Simulation summary

formula  case  method  remark  +2/+1 trap level above the valence band edge of 4H-SiC [eV]  +1/0 trap level above the valence band edge of 4H-SiC [eV]
P on Si's site with added H near the interface of nitrided SiO2 on 4H-SiC(11-20)  distance 2.2 Å from interface 1 into 4H-SiC  HSE06 hybrid DFT  one site in one model; a metastable level; its depth differs with its charge; this method missed its lab check  2.64  1.79